Simulation summary

1. Mo2Pt3Au3 (space group P4mm), Zn substituting for Au (next to 4 Au, 4 Mo and 4 Pt), 16.7% Zn: DFT (LDA) density of states within about 0.4 eV of the Fermi energy 1.462 states/eV per atom
2. LaAgHf<sub>2</sub>O<sub>6</sub> (space group Pmn2<sub>1</sub>), nitrogen on the oxygen site (N<sub>O</sub>) (site 3 of 4), 1 out of 24: r²SCAN+D3(BJ)-ATM total magnetization of the cell 1 μB, maximum atom-resolved spin moment 0.444 μB
3. Nb<sub>6</sub>BC<sub>3</sub> (space group C2), neutral vacant niobium site (Va<sub>Nb</sub>) (site 4 of 4), 30 atoms/cell: r²SCAN+D3(BJ) density of states within about 0.4 eV of the Fermi energy 0.370 states/eV per atom
4. GeSb<sub>2</sub>Te<sub>4</sub> (GST124) (space group R3m): DFT (LDA) enthalpy of formation -0.1 eV per atom [experimental value: GeSb2Te4 (layered tetradymite-like, R-3m): formation enthalpy = -79.14 kJ/mol (298 K, silver-saturated, extrapolated from 455-505 K, EMF of galvanic cells)]
5. Al<sub>3</sub>P<sub>2</sub>As (space group P3m1): PET-MAD-S 1.6 (machine-learned potential) enthalpy of formation -0.7 eV per atom
6. rock-salt titanium nitride: revPBE density of states within about 0.2 eV of the Fermi energy 0.427 states/eV per atom, mean Fermi velocity ⟨v<sub>F</sub>⟩ 6.984 10⁵ m/s
7. La3Sc (space group Pm-3m): DFT (LDA) K<sub>0</sub> 38 GPa
8. SrLaGe<sub>4</sub> (space group P6/mmm): DFT (LDA) calculated bandgap energy 0.0 eV
9. Li<sub>2</sub>NbAsO<sub>6</sub> (space group R3), tin on the arsenic site (Sn<sub>As</sub>), 1 out of 4: DFT (PBE) lattice parameter along the a axis 5.154 Å, cell parameter along the c axis 14.38 Å, average distance from the dopant site to its 6 nearest neighbors 2.096 Å, atomic volume change ΔΩ/Ω<sub>0</sub> 3.238 %
10. Hf<sub>2</sub>Te<sub>3</sub>S<sub>3</sub>, zirconium on the hafnium site (Zr<sub>Hf</sub>) (10-fold site) in a sheet, with 25% zirconium and +1% equibiaxial strain in the sheet plane: r²SCAN+D3(BJ)-ATM workfunction 4.8 eV
11. Ta<sub>2</sub>NbGe<sub>6</sub> (space group C222), tungsten on the tantalum site (W<sub>Ta</sub>), 1 out of 8: DFT (r2SCAN) substitutional energy 1.2 eV
12. LaYTaNbO8 (space group C2): MACE-MPA-0 (machine-learned potential) K<sub>0</sub> 128 GPa
13. ThCr2Si2-type BaPd<sub>2</sub>As<sub>2</sub> (space group I4/mmm), (100) face, 6.8 Å thick layer: DFT (PBE) surface formation energy 0.7 J/m^2
14. A15 Mo<sub>3</sub>Pt: EAM (force field) longitudinal wave speed c<sub>L</sub> in a polycrystal 5.667 km s⁻¹, v<sub>t</sub> (polycrystal) 2.912 km s⁻¹, elastic Debye temperature θ<sub>D</sub> 385.0 K
15. ZrTe<sub>5</sub> (zirconium pentatelluride) (space group Cmcm), 2D sheet, 2 ML: PBE+D3(BJ) (remark: doubtful: the gap is so narrow that the bands may be crossed or inverted) calculated smallest direct gap 0.094 eV [experimental value: ZrTe5 (Cmcm): band gap = 0.08 eV (monolayer, 2D topological insulator gap, at surface step edge)]
16. Sn<sub>2</sub>BiSb<sub>3</sub>Te<sub>8</sub> (space group Cm), 2D sheet, thickness 1 layer: HSE06@PBE VBM depth below vacuum 4.9 eV